| Compound | Symmetry | Case | Theory | Remark | Result |
|---|---|---|---|---|---|
| Ni(111) with a single adatom | - | added Ni atom (originally bonded to 3 Ni) carrying 4 CO, 1.30 nm² cell | r2SCAN+rVV10 | a state may be metastable | Bader charge of the Ni atom 0.47 e; total Bader charge of the ligands -1.19 e; outward displacement of the Ni atom 0.25 Å; length of the Ni atom's shortest bond to the surface 2.43 Å; number of the Ni atom's remaining bonds to the surface 3 |
| Ga3AlP4 | P-43m | Ni on Ga's site, an ordered alloy | r2SCAN | - | Bader charge of the Ni atom (defect charge 0) 0.45 e; Bader charge of the Ni atom (defect charge -1) 0.43 e; Bader charge of the Ni atom (defect charge -2) 0.25 e |